First-principles data

PBEsol+DMFT gives N-site B (B_{N}) (site 3 of 6) in trigonal Zr4TiCrN6 [P3m1, trigonal] (substitution level 1/24) a max. long-lived d moment (PM state) of 1.959 μB and a max. instantaneous d moment of 2.469 μB. DFT (PBEsol) predicts that a neutral vacancy on the Mo sublattice (V_{Mo}) in cubic MoRh7 [Fm-3m, cubic] (periodic cell with 32 atoms) has a DOS near E_F (about ±0.4 eV) of 1.099 states/eV per atom. When WO3 (P21/c) is measured, the band gap is 2.7 eV (n-type). DD-r2SCANH predicts that W-site Te (Te_{W}) in α-WO3 [P4/nmm, tetragonal] (substitution level 1/8) has a theoretical maximum gap around the Fermi energy of 2.319 eV and a theoretical energy gap between occupied and unoccupied states of 2.319 eV. HSE06 hybrid DFT predicts that the rhombohedral Ga4AlN2P3(11-20) surface [R3m, rhombohedral] (7.2 Å thick film) (remark: doubtful: it includes the strain energy of another functional's geometry) has a surface energy γ of 0.49 J m-2. DFT (PBEsol) predicts that Sr-site Ru (Ru_{Sr}) (17-fold site) in beta-Sr2SiO4 [P2_1/c, monoclinic] (substitution level 1/8) has a substitutional energy of 8.83 eV. vdW-DF-cx gives monoclinic Mg3LaY2Zn6In3 [C2, monoclinic] (remark: doubtful: it includes the strain energy of another functional's geometry) an E_mix (ref. MgLaZn2In and MgYZn2In, both F222) of 1.755 meV per atom. rev-vdW-DF2 gives La-site Ca (Ca_{La}) (site 1 of 3) in orthorhombic La5Ru2Ga [Fmmm, orthorhombic] (substitution level 1/20) (remark: doubtful: it includes the strain energy of another functional's geometry) a substitutional energy of 0.15 eV. MACE-MPA-0 (machine-learned potential) gives Ca-site Rh (Rh_{Ca}) in cubic CaSiO3 perovskite (substitution level 1/8) a substitutional energy of 8.84 eV. Stillinger-Weber (force field) gives trigonal CdZn3Se2Te2 [P3m1, trigonal] a volume of 26.7 Å³/atom. r2SCAN meta-GGA predicts that neutral interstitial H (H_{i}) in triclinic Ta3Ti2VC6 [P-1, triclinic] (periodic cell with 24 atoms) has a largest displacement magnitude among host-lattice atoms of 0.203 Å. DFT (PBEsol) gives a (110)-cut slab of MoP (ca. 8 Å thick, outermost phosphorus exchanged for nitrogen) a DOS near E_F (about ±0.2 eV) of 0.768 states/eV per atom. SOGGA predicts that tetragonal BaNi2P4 has a theoretical electronic band gap of 0.00 eV.